| formula | case | functional | remark | r(In-O) [Å] | r(In-C) [Å] | distance from In to the nearest surface O atom [Å] | In-O bond length to surface (max) [Å] | height above the topmost non-hydrogen atom of the adsorbate-free surface [Å] |
|---|---|---|---|---|---|---|---|---|
| hydroxylated wurtzite ZnO(0001) surface with 5.6 OH per nm² in bridge sites | In atom (in C2H6InO; bonded to O and C, and to 2 O of the surface) of the adsorbed product of the step O-InEt2* + H2O → O-InEt(OH)* + C2H6 (earlier: InEt3 binds at O-H and loses Et as C2H6), adsorbed at a surface density of 0.92 × 10¹⁴ per cm² | r2SCAN+rVV10 | the slab has an unscreened polarization field; the product may have lower forms | 2.13 | 2.16 | 2.01 | 2.16 | 1.5 |